Calculated properties

DD-PBE0 on HSE06 geometries predicts that Hf-site Sr paired with Hf-site Sr (Sr$_{\mathrm{Hf}}$–Sr$_{\mathrm{Hf}}$) in o-hafnium oxide in Pca2$_{1}$ (charge 0, spin 1, about C1 symmetry, nucleus: Sr with 8 O at 2.32 to 3.02 Å, part of the defect, 2.32 Å from the atom with the most spin) (remark: the electron may be partly the host's own) has an electric quadrupole coupling constant of strontium-87 of 46.4 MHz and a net spin within the atom's Voronoi cell of 0.029 electrons. DD-PBE0 on HSE06 geometries gives O-site C paired with Hf-site Sr (C$_{\mathrm{O}}$–Sr$_{\mathrm{Hf}}$) in ordered Hf$_{0.5}$Zr$_{0.5}$O$_{2}$ in Pc (polar orthorhombic phase, Hf and Zr in alternate (001) planes, charge -1, spin 1/2, on the O site with 2 Hf and 1 Zr at a mean 2.11 Å, about C1 symmetry, nucleus: Sr with 7 O at 2.36 to 3.06 Å and 1 C at 2.61 Å, part of the defect, 2.61 Å from the atom with the most spin) an electric quadrupole coupling constant of strontium-87 of -61.7 MHz and a net spin within the atom's Voronoi cell of 0.009 electrons. r²SCAN on HSE06 geometries predicts that Ag on Ti's site in tetragonal SrTiO3 in I4/mcm (charge -1, spin 1, about C1 symmetry, nucleus: Sr with 12 O at 2.60 to 2.98 Å, 3.37 Å from the atom with the most spin, mean of 4 alike) (remark: some of the distortion may be the host's own) has an electric quadrupole coupling constant of strontium-87 of -8.40 MHz and a net spin within the atom's Voronoi cell of -0.002 electrons.